Computed values

crystal & space group & method & computed widest band gap in the vicinity of the Fermi level [eV] & computed E_gap (HOMO-LUMO) [eV] \\
\hline
Rb2Ag2HfS4 & C222 & RS-DDH & 3.493 & 3.493 \\